DFT results

According to r2SCAN, a gallium-for-aluminum substitution in ordered In0.5Al0.5B2N3 in P3m1, #156 (1/4 substitution) has a substitution energy of 2.12 eV.
At the PET-MAD-S 1.6 (machine-learned potential) level, Sc6Rh5Ge in Immm, #71 shows a B_0 of 130 GPa.
According to PBEsol+SOC, MoCo2Al in Fm-3m, #225 has a magnetic moment of 0.64 Bohr magnetons per atom.
According to r2SCAN, a scandium-for-hafnium substitution in Hf3AuCu2Zn3 in P31m, #157 (1/9 substitution) has a cell length a of 6.952 Å, a unit-cell parameter c of 3.531 Å, a mean distance between the dopant and its 11 nearest neighbours of 2.895 Å and a per-atom volume change ΔV/V_0 of 0.268 %.
According to vdW-DF-cx, a chlorine-for-tellurium substitution (site 5 of 5) in La2Te5 in P21/m, #11 (1/20 substitution) (remark: doubtful: it includes the strain energy of another functional's geometry) has a substitution energy of -0.52 eV.
According to MACE-MPA-0 (machine-learned potential), the (010) facet of Au3Ag4 in Immm, #71 (10.2 Å thin film) has a specific surface energy of 0.84 J m-2.
According to SevenNet-l3i5 (machine-learned potential), Zr4SiGe7 in Cm has a formation enthalpy of -0.60 eV atom⁻¹.
At the PET-MAD-S 1.6 (machine-learned potential) level, ordered Mg0.4Zn0.6S0.8Se0.2 in I-4m2, #119 (remark: without LO-TO splitting) shows a highest-frequency Γ mode without LO–TO splitting of 396 cm⁻¹.
According to LDA, Pb substituting for Sn (next to 4 Ge) in Sn2Ge9Si in Cm (1 in 4) (remark: doubtful: it includes the strain energy of another functional's geometry) has a substitution energy of 0.70 eV.
According to r2SCAN, the (110) facet of Ti2CoPd in P4/mmm, #123 (5.9 Å thin film) (remark: doubtful) has an electronic density of states near the Fermi level (within about 0.2 eV) of 0.796 states/eV per atom, an electron spin polarization in an energy window around E_F of 14.22 % and a maximum site-projected spin moment of 1.431 Bohr magnetons.
At the HSE06 level, La4PSe3 in I4/mmm, #139 shows an electronic density of states near the Fermi level (within about 0.4 eV) of 0.386 states/eV per atom, an isotropic shear modulus μ (Hill approximation) of 41.67 GPa, an E_VRH of 105.6 GPa, an elastic tensor component C11 of 186.3 GPa, an elastic tensor component C12 of 22.54 GPa and an elastic tensor component C13 of 20.65 GPa.
According to PBEsol, ordered Sr0.5Ca0.5InAlTe2.5Se1.5 in P1, #1 has an atomic volume of 30.7 A^3/atom.
At the HISS level, the (110) surface of Co3Pt2Ni4 in C2/m (9.7 Å film) shows a computed electronic band gap of 0.00 eV.
According to HSE06, TiPtPd in Pnma, #62 has an electronic density of states near the Fermi level (within about 0.4 eV) of 0.425 states/eV per atom.
According to HSE06, a selenium-for-sulfur substitution in Ti7As2S2 in Imm2, #44 (1/6 substitution) has a substitution energy of 0.80 eV.
At the LDA level, cubic perovskite BaRuO3 (remark: doubtful: it includes the strain energy of another functional's geometry) shows a formation enthalpy of -2.11 eV atom⁻¹.
At the PBEsol level, Si5CGe4 in Cm, #8 shows an electronic density of states near the Fermi level (within about 0.2 eV) of 0.052 states/eV per atom, an isotropic shear modulus μ (Hill approximation) of 62.67 GPa, an E_VRH of 153.5 GPa, a ν (Hill average) of 0.225, a Vickers hardness (empirical model) of 9.463 GPa and a speed of sound (longitudinal, polycrystalline) of 6.705 km/s.
At the vdW-DF-cx level, a neutral nitrogen vacancy in ZnTa2N4 in Fd-3m, #227 (28-atom cell, chemical potentials of the pure elements) (remark: doubtful: it includes the strain energy of another functional's geometry) shows an E_f of 2.89 eV.
At the PET-OMAD-S (machine-learned potential) level, a neutral native tin interstitial in NiAu4Cu3Sn4 in Pmmm, #47 (24-atom cell, chemical potentials of the pure elements) (remark: doubtful: a label or description may not fit the structure that was computed) shows an E_f of 2.07 eV.
According to HISS, a neutral native calcium interstitial in CaPt3B in P-31m, #162 (30 atoms per supercell) has an electronic density of states near the Fermi level (within about 0.4 eV) of 0.246 states/eV per atom.
At the optPBE-vdW level, the (100) facet of LaNiCuSi2 in P4/nmm, #129 (8.2 Å thin film) shows an electronic density of states near the Fermi level (within about 0.2 eV) of 0.642 states/eV per atom.
According to SOGGA11-X, GeSi11 in P31m, #157 has a computed largest gap near E_F of 2.605 eV and a computed energy gap between occupied and unoccupied states of 2.605 eV.
At the PBEsol level, the (110) facet of ordered YTe0.5Se0.5 in P4mm, #99 (5.8 Å thin film) shows a specific surface energy of 0.40 J m-2.
According to r²SCAN+rVV10, an arsenic-for-sulfur substitution (next to 2 Al) in AcAlS3 in C2/m, #12 (1/18 substitution) has a net spin magnetization integrated over the cell of 1 Bohr magnetons and a maximum site-projected spin moment of 0.337 Bohr magnetons.